r2SCAN run on Ca4Cd3CuO8 in I4/mmm (remark: doubtful: the cell and its end members may not have kept one structure) finished: ΔE_mix vs. P4/mmm CaCuO2 and P4/mmm CaCdO2 = 15.23 meV per atom
AM05 run on Ca4CdCu3O8 in I4/mmm (remark: doubtful: it includes the strain energy of another functional's geometry) finished: ΔE_mix vs. P4/mmm CaCuO2 and P4/mmm CaCdO2 = -2.177 meV per atom
PBEsol run on Ca2CdCuO4 in Cmmm finished: ΔE_mix vs. P4/mmm CaCuO2 and P4/mmm CaCdO2 = -9.805 meV per atom